At the r²SCAN level, Ce2MgN2Se2 in C2/m shows a CBM effective mass of 23.00 m_0.
According to r2SCAN+U, CuMg14FeO16 in Pmmm has a nearest-neighbour Fe–O distance of 2.02 Å, a nearest-neighbour Mg–O distance of 2.07 Å and a nearest-neighbour Cu–O distance of 2.10 Å.
At the r2SCAN+rVV10 level, La5BiTe5 in C2/m shows a plasma energy of 2.90 eV, a Fermi-surface rms average of v_F of 5.64 ×10⁵ m/s, a ρλ of 33.8 ×10⁻¹⁶ Ω m², a minimum plasma energy ħω_p of 2.50 eV, an ω_p,max of 3.22 eV and a ρλ product along the best axis of 28.1 ×10⁻¹⁶ Ω m².
At the r²SCAN level, BaMoO4 in P21/m shows a stiffness matrix element C44 of 7.3 GPa, a stiffness matrix element C55 of 13.2 GPa, a stiffness matrix element C66 of 35.7 GPa, a stiffness matrix element C15 of -6.0 GPa, a stiffness matrix element C25 of -5.8 GPa and a stiffness matrix element C35 of -19.8 GPa.
At the r²SCAN level, V2MnIr3 in Cmmm shows an optical absorption per unit volume of a small spherical particle in water between 400 and 700 nm of 7.5 μm²/μm³ and an optical absorption per unit volume of a small spherical particle in water between 700 and 1350 nm of 3.2 μm²/μm³.
According to r²SCAN, Ca3AlGe2 in Pnma has a mean atoms-in-molecules (AIM) charge on Ca of 1.34 e, a mean atoms-in-molecules (AIM) charge on Al of 0.71 e and a mean atoms-in-molecules (AIM) charge on Ge of -2.36 e.
At the HSE level, HgAsP in R3m shows a calculated minimum direct band gap of 1.57 eV, a calculated E_gap with SO coupling of 0.79 eV and a calculated lowest direct energy gap with spin–orbit effects of 1.49 eV.
According to r²SCAN, YMg2PaS6 in R3 has a density-of-states mass of conduction electrons of 39 m_0, a N_C (300 K) of 6.1e+21 cm^-3, an energy separation to the next conduction band of 0.13 eV, an effective mass of holes of 2.8 m_0, a hole density-of-states effective mass of 8.4 m_0 and a N_V (300 K) of 6.1e+20 cm^-3.